First-principles data

| Compound | Space group | System | Theory | Remark | Result |
|---|---|---|---|---|---|
| ordered Ge1.5Si1.5N4 | P-6, hexagonal | - | HSE06 | - | calculated smallest direct gap 4.765 eV |
| Au3La2Sb | Pmm2, orthorhombic | biaxial ε∥ = -0.5%, (001) plane | PBE | - | volume 25.9 Å³ per atom |
| ordered In0.75Ga0.25As | R3m, rhombohedral | - | PET-MAD-S 1.6 (machine-learned potential) | - | volume 27.0 Å³ per atom |
| In2Al4N5Sb | P3m1 | +2% biaxial strain in the (0001) plane | rev-vdW-DF2 | - | strain normal to the (0001) plane -0.786 % |
| Bi3SbTe6 | R3m | +1% biaxial strain in the (001) plane | PBE+D3 | doubtful: the gap is so narrow that the bands may be crossed or inverted | calculated band gap 0.14 eV |
| Au2Sr | P6/mmm, hexagonal | biaxial ε∥ = -1.5%, (0001) plane | PBE+D3(BJ) | without LO-TO splitting | highest zone-center phonon frequency 141 cm⁻¹ |
| ordered PbHf0.5Zr0.5O3 | R3m, rhombohedral | - | PBEsol | - | hole mass (harmonic mean over directions) 0.838 m_e; shear modulus (Hill average) 60.73 GPa; Young's modulus (Hill average) 158.9 GPa; elastic constant C11 246.9 GPa; elastic constant C12 106.8 GPa |
| ordered Hf0.25Zr0.25Ti0.5O2 | C222, orthorhombic | - | PBEsol | doubtful | hole mass (harmonic mean over directions) 2.600 m_e |